Simulation summary

crystal  symmetry  case  method  remark  result  lab value
CrMnV  Cmme  SL with (m, n) = (2, 2)  r2SCAN  -  density 7.566 g/cm³; mean distance to the nearest neighbour 2.439 Å; lattice constant a 4.025 Å; lattice constant b 8.557 Å; lattice constant c 8.048 Å; mean distance from Cr to its 8 nearest neighbours 2.464 Å  -
BeHgSiGeAs4  I-4  3 + 3 superlattice  HSE06  -  density 5.810 g/cm³; mean distance to the nearest neighbour 2.358 Å; lattice constant a 5.616 Å; lattice constant c 33.16 Å; mean distance from Si to its 4 nearest neighbours 2.370 Å; mean distance from Ge to its 4 nearest neighbours 2.447 Å  -
FeLaC2  Cc  -  PBEsol  -  density 6.856 g/cm³; mean distance to the nearest neighbour 1.860 Å; lattice constant a 5.428 Å; lattice constant b 5.420 Å; lattice constant c 7.368 Å; β of the conventional cell 102.1 °  -
Re2S2TeSe  Imm2  SL with (m, n) = (1, 1)  r2SCAN  -  density 8.741 g/cm³; mean distance to the nearest neighbour 2.457 Å; lattice constant a 6.937 Å; lattice constant b 7.149 Å; lattice constant c 9.854 Å; mean distance from Te to its 3 nearest neighbours 2.788 Å  -
Pd2Ni2Si  Cmm2  SL with (m, n) = (2, 2)  r2SCAN  -  density 8.882 g/cm³; mean distance to the nearest neighbour 2.313 Å; lattice constant a 3.828 Å; lattice constant b 9.640 Å; lattice constant c 7.261 Å; mean distance from Pd to its 2 nearest neighbours 2.385 Å  -
Li2YAg  F-43m  -  r2SCAN  -  density 4.146 g/cm³; mean distance to the nearest neighbour 3.015 Å; lattice constant a 6.962 Å; mean distance from Li to its 8 nearest neighbours 3.015 Å  -
VTiN2  R-3m  SL with (m, n) = (4, 4)  r2SCAN  -  density 5.797 g/cm³; mean distance to the nearest neighbour 2.079 Å; lattice constant a 2.954 Å; lattice constant c 57.68 Å; mean distance from Ti to its 6 nearest neighbours 2.105 Å; mean distance from V to its 6 nearest neighbours 2.069 Å  -
Ag2Tl2SeS  P4mm  SL with (m, n) = (1, 1)  HSE06  -  density 7.973 g/cm³; mean distance to the nearest neighbour 2.880 Å; lattice constant a 4.287 Å; lattice constant c 8.335 Å; mean distance from Se to its 4 nearest neighbours 2.787 Å; mean distance from S to its 4 nearest neighbours 2.680 Å  -
Sr4CaCdN2Bi2  P4/mmm  SL with (m, n) = (2, 2)  r2SCAN  -  density 5.998 g/cm³; mean distance to the nearest neighbour 2.692 Å; lattice constant a 5.289 Å; lattice constant c 18.79 Å; mean distance from Ca to its 2 nearest neighbours 2.424 Å; mean distance from Cd to its 2 nearest neighbours 2.272 Å  -
Cr3Sn  P63/mmc  -  r2SCAN  -  density 8.081 g/cm³; mean distance to the nearest neighbour 2.450 Å; lattice constant a 5.546 Å; lattice constant c 4.238 Å; mean distance from Sn to its 12 nearest neighbours 2.799 Å  -
Al3CuNiCo  Pmma  SL with (m, n) = (2, 2)  PBEsol  -  density 6.080 g/cm³; mean distance to the nearest neighbour 2.464 Å; lattice constant a 12.30 Å; lattice constant b 2.844 Å; lattice constant c 8.188 Å; mean distance from Ni to its 8 nearest neighbours 2.492 Å  -
LaPtCuZn2  P4/nmm  -  r2SCAN  -  density 9.320 g/cm³; mean distance to the nearest neighbour 2.648 Å; lattice constant a 4.164 Å; mean distance from Cu to its 4 nearest neighbours 2.442 Å  -
BiCuPtBa2Sb  P-6m2  SL with (m, n) = (1, 1)  r2SCAN  -  density 7.863 g/cm³; mean distance to the nearest neighbour 2.968 Å; lattice constant a 4.616 Å; lattice constant c 9.888 Å; mean distance from Sb to its 3 nearest neighbours 2.665 Å; mean distance from Bi to its 3 nearest neighbours 2.665 Å  -
GaLaTeSe  Pm  SL with (m, n) = (2, 2)  r2SCAN  -  density 6.266 g/cm³; mean distance to the nearest neighbour 2.831 Å; lattice constant a 6.142 Å; lattice constant b 4.420 Å; lattice constant c 8.106 Å; β of the conventional cell 90.45 °  -
LiCuSiS3  P1  1 + 1 superlattice  PBEsol  -  density 2.999 g/cm³; mean distance to the nearest neighbour 2.186 Å; lattice constant a 6.278 Å; lattice constant b 6.364 Å; lattice constant c 6.485 Å; mean distance from Cu to its 4 nearest neighbours 2.303 Å  -
MgGaZn2  C2/m  -  r2SCAN  -  density 5.642 g/cm³; mean distance to the nearest neighbour 2.760 Å; lattice constant a 9.158 Å; lattice constant b 2.986 Å; lattice constant c 4.900 Å; β of the conventional cell 99.04 °  -
TiCr2Te2Se2  P2_1/m  SL with (m, n) = (2, 2)  r2SCAN  -  density 5.875 g/cm³; mean distance to the nearest neighbour 2.636 Å; lattice constant a 6.791 Å; lattice constant b 3.797 Å; lattice constant c 12.39 Å; β of the conventional cell 90.81 °  -
ordered Ta0.5Nb0.5S2  P-3m1  SL with (m, n) = (2, 2)  r2SCAN+D3(BJ)  -  density 5.750 g/cm³; mean distance to the nearest neighbour 2.468 Å; lattice constant a 3.367 Å; lattice constant c 23.66 Å; mean distance from Nb to its 6 nearest neighbours 2.472 Å; mean distance from Ta to its 6 nearest neighbours 2.465 Å  -
FeZnNa2F6  Amm2  SL with (m, n) = (2, 2)  PBEsol  -  density 4.061 g/cm³; mean distance to the nearest neighbour 2.097 Å; lattice constant a 14.91 Å; lattice constant b 3.011 Å; lattice constant c 10.25 Å; mean distance from Zn to its 6 nearest neighbours 2.041 Å  -
Pt3Pd3Ti2  R-3m  SL with (m, n) = (2, 2)  r2SCAN  -  density 13.88 g/cm³; mean distance to the nearest neighbour 2.739 Å; lattice constant a 5.528 Å; lattice constant c 27.13 Å; mean distance from Pt to its 12 nearest neighbours 2.770 Å; mean distance from Pd to its 12 nearest neighbours 2.762 Å  -
Nb2Ru4TiAl  P4/mmm  1 + 1 superlattice  r2SCAN  -  density 9.300 g/cm³; mean distance to the nearest neighbour 2.679 Å; lattice constant a 4.374 Å; lattice constant c 6.207 Å; mean distance from Al to its 8 nearest neighbours 2.677 Å; mean distance from Ti to its 8 nearest neighbours 2.686 Å  -
Y4PdPtAl2  Pmm2  2 + 2 superlattice  r2SCAN  -  density 6.253 g/cm³; mean distance to the nearest neighbour 2.862 Å; lattice constant a 3.877 Å; lattice constant b 4.403 Å; lattice constant c 22.13 Å; mean distance from Pt to its 2 nearest neighbours 2.674 Å  -
ordered Cd0.5Hg0.5Se  P4/nmm  SL with (m, n) = (2, 2)  r2SCAN  -  density 8.315 g/cm³; mean distance to the nearest neighbour 2.836 Å; lattice constant a 4.010 Å; lattice constant c 11.70 Å; mean distance from Cd to its 6 nearest neighbours 2.843 Å; mean distance from Hg to its 6 nearest neighbours 2.888 Å  -
ordered Zr2Si0.5Ge0.5  P4/mbm  SL with (m, n) = (2, 2)  r2SCAN  -  density 6.533 g/cm³; mean distance to the nearest neighbour 2.773 Å; lattice constant a 6.654 Å; lattice constant c 10.69 Å; mean distance from Si to its 10 nearest neighbours 2.797 Å; mean distance from Ge to its 10 nearest neighbours 2.824 Å  -
NbVReMoB4  Amm2  2 + 2 superlattice  r2SCAN  -  density 9.599 g/cm³; mean distance to the nearest neighbour 2.053 Å; lattice constant a 12.26 Å; lattice constant b 3.152 Å; lattice constant c 8.403 Å; mean distance from Mo to its 7 nearest neighbours 2.350 Å  -
LuLaBaO2  Pmmn  SL with (m, n) = (2, 2)  r2SCAN  -  density 5.200 g/cm³; mean distance to the nearest neighbour 2.549 Å; lattice constant a 4.050 Å; lattice constant b 18.83 Å; lattice constant c 8.095 Å; mean distance from La to its 4 nearest neighbours 2.374 Å  -
PtFe3  Pmmn  -  PBEsol  doubtful  density 12.78 g/cm³; mean distance to the nearest neighbour 2.498 Å; lattice constant a 4.121 Å; lattice constant b 5.045 Å; lattice constant c 4.532 Å; mean distance from Fe to its 12 nearest neighbours 2.552 Å  -
AgCu  R-3m  -  r2SCAN  -  density 9.761 g/cm³; mean distance to the nearest neighbour 2.708 Å; lattice constant a 2.777 Å; lattice constant c 13.10 Å; mean distance from Ag to its 12 nearest neighbours 2.743 Å  AgCu (amorphous): density 9.75 g/cm³ (metallic glass)
Mg4Ca2Se3S3  P2/c  SL with (m, n) = (2, 2)  HSE06  -  density 3.410 g/cm³; mean distance to the nearest neighbour 2.668 Å; lattice constant a 9.513 Å; lattice constant b 7.768 Å; lattice constant c 6.728 Å; β of the conventional cell 90.18 °  -
NbIn  R-3m  -  r2SCAN  -  density 8.271 g/cm³; mean distance to the nearest neighbour 2.941 Å; lattice constant a 5.527 Å; lattice constant c 14.19 Å; mean distance from In to its 6 nearest neighbours 3.118 Å  -
HfTiBr3Cl3  P31m  1 + 1 superlattice  r2SCAN+D3(BJ)  -  density 4.334 g/cm³; mean distance to the nearest neighbour 2.510 Å; lattice constant a 6.520 Å; lattice constant c 5.957 Å; mean distance from Br to its 2 nearest neighbours 2.608 Å; mean distance from Cl to its 2 nearest neighbours 2.466 Å  -
In2Sc6CN  P4/mmm  SL with (m, n) = (2, 2)  r2SCAN  -  density 4.764 g/cm³; mean distance to the nearest neighbour 2.434 Å; lattice constant a 4.508 Å; lattice constant c 18.02 Å; mean distance from N to its 6 nearest neighbours 2.247 Å; mean distance from C to its 6 nearest neighbours 2.260 Å  -